Calculated properties

HSE gives ZrCu$_2$F$_8$ (space group I222) a high-frequency dielectric constant ε$_∞$ of 2.41, a refractive index (RI) of 1.55, a n$_{max}$ − n$_{min}$ of 0.065, a sub-gap reflectivity R of 0.047 and an electronic polarisability of 10.6 Å³ per formula unit.